Computed values

Ca3ZnPS2Cl in #71 by SevenNet-0 (machine-learned potential) (remark: doubtful: the cell and its end members may not have kept one structure) → energy of mixing from Ca4PS2Cl and Zn4PS2Cl in the I4/mmm structure 12.76 meV/atom